Computed values

[optB88-vdW] Sc8As3Te4S (space group R-3m), neutral Sc vacancy (next to 3 As and 3 Te), 32-atom cell, from the pure elements (remark: doubtful: it includes the strain energy of another functional's geometry): ΔE_f = 1.99 eV
[r²SCAN] Hf2S3Zr4 (space group P-1, No. 2): formation energy = -1.23 eV/atom
[MACE-MPA-0 (machine-learned potential)] Cl6KNa2Y (space group R3, No. 146), Se atom occupying a Cl lattice site (site 1 of 2), 1 in 18: substitutional energy = 2.37 eV
[BEEF-vdW] Ga2MnO4 (space group C2/m, No. 12) (remark: not the ground state): maximum site-projected spin moment = 4.505 μ_B [experiment: Ga2MnO4 (cubic, Fd-3m): ordered moment = 3.6 μB (for Mn, 4.2 K)]
[HISS+SOC] Sc4BBi2 (space group I4/mmm): mean density of states in a window of roughly ±0.2 eV centred on E_F = 0.593 states/eV per atom
[MS-PBEl] Au5BiCu (space group P4/mmm, No. 123), Ag atom occupying a Bi lattice site, 1 in 4: mean density of states in a window of roughly ±0.4 eV centred on E_F = 0.337 states/eV per atom
[PBEsol] (110)-oriented Cu2GaMn surface (space group Fm-3m, No. 225), 4.1 Å film: mean NN distance = 2.521 Å, z_max − z_min of the slab's atomic positions = 2.285 Å, minimum nearest-neighbour distance = 2.511 Å
[r²SCAN] PtSbTe (space group P213), Bi substituting for Pt, 1 in 8: length of lattice vector a = 6.723 Å, mean distance between the dopant and its 6 nearest neighbours = 3.061 Å, ΔV/V (per-atom volumes) = 5.502 %